DFT results

Cu(100) (clean surface), ordered monolayer of the phosphonic acid C10H6F17O3P (R-PO(OH)2 → RPO3H* + ½ H2, R = 1H,1H,2H,2H-perfluorodecyl), 1-molecule cell, 3.16 molecules/nm²; BEEF-vdW on rev-vdW-DF2 geometries (remark: not checked against measurements); reaction energy per molecule (from the uncoated surface and the gas, negative if favourable): -1.92 eV; work function of the uncoated surface: 4.73 eV